* WNb2C3 (space group No. 164), at 2.5 gigapascals: GGA-PBE density of states within about 0.2 eV of the Fermi level 0.409 states/eV per atom
* La2IrSn4 (space group No. 38): GGA-PBE density of states within about 0.2 eV of the Fermi level 0.587 states/eV per atom
* Sn2S3Se (space group No. 156): r2SCAN+rVV10 density of states within about 0.2 eV of the Fermi level 0.286 states/eV per atom
* MoAg (space group No. 65), uniaxial strain ε = -2% along [001]: LDA density of states within about 0.2 eV of the Fermi level 0.719 states/eV per atom, mean Fermi velocity 5.680 10⁵ m/s
* SrZn2Sb2 (space group No. 164), at 1 gigapascals: LDA (remark: doubtful) density of states within about 0.2 eV of the Fermi level 0.046 states/eV per atom
* Cu2NiSn (space group No. 225): GGA-PBEsol density of states within about 0.2 eV of the Fermi level 0.420 states/eV per atom, mean Fermi velocity 7.582 10⁵ m/s
* Cu6Ir3Pt (space group No. 187), at 2 gigapascals: r2SCAN+SOC density of states within about 0.2 eV of the Fermi level 0.828 states/eV per atom
* IrCo3 (space group P-6m2), +2% biaxial strain in the (0001) plane, other dimensions held: GGA-PBEsol density of states within about 0.2 eV of the Fermi level 1.254 states/eV per atom, mean Fermi velocity 2.611 10⁵ m/s, spin polarisation near the Fermi level -9.61 %, largest spin moment on one atom 1.705 μB, energy relative to the unstrained cell 17.62 meV/atom, mean in-plane stress, positive in tension 11.67 GPa